DFT results

## amorphous SiO$_{2}$ with 4.1 OH/nm², Mo(CO)6 adsorbed on a full inhibitor layer of butyltrihydroxysilane (bound by Si(nBu)(OH)3 + H* → SiC4H11O2* + H2O; 2.8 per nm²), less one molecule per cell,, supercell area of 1.45 nm²
r2SCAN+rVV10 results
remark: not checked against measurements; one patch of a glass that a learned potential made; the slab has a lower form
molecular adsorption energy (negative if bound): -0.79 eV